Crystal  Space group  System  Method  Smallest in absolute value of the three ⁹Be principal hyperfine couplings [MHz]  ⁹Be hyperfine eigenvalue with the intermediate magnitude [MHz]  ⁹Be hyperfine tensor principal value of greatest absolute size [MHz]
wurtzite GaN  P63mc  B on Ga's site next to Be on Ga's site, charge 0, spin 1/2, about Cs symmetry, nucleus: Be with 3 N at 1.70 to 1.71 Å, part of the defect, 2.83 Å from the atom with the most spin  HSE06  -0.29  1.11  1.17
carbon  Fd-3m  Be-vacancy pair (Be_C–Vac_C), charge -3, spin 1/2, about Cs symmetry, nucleus: Be with 3 C at 1.78 to 1.82 Å, part of the defect, 2.2 Å from the atom with the most spin  HSE06  6.24  7.24  8.34